Simulation summary

Crystal, Case, Method, Electron affinity [eV]
MgSbSe2Br, "film, in (110) orientation,, roughly 11 angstroms thick, using the ordered phase's crystallographic axes", DFT-LDA, 4.4